DFT results

| Formula | Method | Remark | Work of separation [J/m²] |
|---|---|---|---|
| NdS (100)/NaYS2 (0001) stack, coincidence cell 2 | r²SCAN+rVV10 | this method failed a lab check: work of separation | 0.375 |